Simulation summary

β-Ta2H [C222] was studied in DFT-r2SCAN, where its enthalpy of formation equals -0.19 eV atom⁻¹. In experiments on Ta2H (phase not stated), the formation enthalpy is -32.6 kJ/mol (single crystal, 298 K). Within r²SCAN+DMFT at 600 K with a fixed double counting, MnFe₂Ge₃ [Cmmm, no. 65] is found to have a relative change in ρ at one-tenth of the assumed scattering rate of 14 %, a thermoelectric power factor S²σ of the paramagnetic phase at 600 K from DMFT of 0.1 μW/(cm K²) and an electronic contribution to the thermal conductivity at 600 K (DMFT) of 11.58 W/m-K. CoNiSi₄ [P4/mmm, no. 123] was studied in DFT-r2SCAN, where its B0 equals 189 GPa. Within an independent-particle absorption spectrum (r²SCAN+rVV10, shifted to HSE06's gap), Cu₂ZnSiS₄ [Pmn2₁, no. 31] (gap: HSE06, wavelength: 1550, thickness: 500) is found to have a theoretical absorption onset relative to the band gap of 0.28 eV, a refractive index at a wavelength of 1550 nm of 2.52 and a refractive-index anisotropy at 1550 nm of 0.077.